When Sr$_{8}$AuAs$_{5}$ (space group No. 82) is calculated with r2SCAN+rVV10, the mean atomic volume is 30 A^3/atom. We ran r²SCAN on YIrSbO (space group No. 129) and found that its absorptive part of the interband relative permittivity at 3 eV is 8.0 and its absorptive part of the interband relative permittivity at 5 eV is 9.5. When tetragonal RbCrF$_{3}$ perovskite is calculated with r2SCAN+U, the energy offset ΔE to the next same-spin valence band is 0.07 eV. When Hf$_{2}$ZrCu$_{4}$Ge$_{4}$ (space group No. 71) is calculated with r²SCAN, the partial DOS of Hf 5d states at E$_{F}$ per eV and Hf atom is 0.98, the partial DOS of Zr 4d states at E$_{F}$ per eV and Zr atom is 1.06, the partial DOS of Cu 3d states at E$_{F}$ per eV and Cu atom is 0.094, the partial DOS of Ge 4s states at E$_{F}$ per eV and Ge atom is 0.018 and the partial DOS of Ge 4p states at E$_{F}$ per eV and Ge atom is 0.14.